Calculations on C_Zn in wurtzite ZnO (charge +2, C relaxed off the site) with HSE06 yield a d(C–O) for the 3 closest O neighboring C or its starting site of 1.30 Å and a distance r(C–O) to the 4th nearest O (counting atoms neighbouring C or its site before relaxation) of 2.74 Å.
Calculations on C_Zr in baddeleyite (ZrO2) (neutral, C relaxed off the site, like an interstitial beside a vacancy) with PBEsol yield a d(C–O) for the 2 closest O neighboring C or its starting site of 1.28 Å, a C–O stretching force constant for the 2 nearest O atoms among the neighbors of C and of its initial site of 36.6 eV/Å², a d(C–O) for the 3rd closest O neighboring C or its starting site of 1.31 Å, a radial force constant for the 3rd shortest C–O contact (counting O atoms neighbouring C or its unrelaxed site) of 29.0 eV/Å², a distance r(C–O) to the 4th nearest O (counting atoms neighbouring C or its site before relaxation) of 2.55 Å and a stretching constant k(C–O) for the 4th nearest O among atoms neighboring C or its starting site of -0.3 eV/Å².
With PBEsol, we obtain for C_Hf in monoclinic HfO2 (charge -4, C relaxed off the site, like an interstitial beside a vacancy) a distance r(C–O) to the 5th nearest O (counting atoms neighbouring C or its site before relaxation) of 3.45 Å, a stretching constant k(C–O) for the 5th nearest O among atoms neighboring C or its starting site of -0.5 eV/Å², a distance r(C–O) to the 6th nearest O (counting atoms neighbouring C or its site before relaxation) of 4.15 Å, a stretching constant k(C–O) for the 6th nearest O among atoms neighboring C or its starting site of 0.0 eV/Å², a distance r(C–O) to the 7th nearest O (counting atoms neighbouring C or its site before relaxation) of 4.46 Å and a stretching constant k(C–O) for the 7th nearest O among atoms neighboring C or its starting site of -0.1 eV/Å².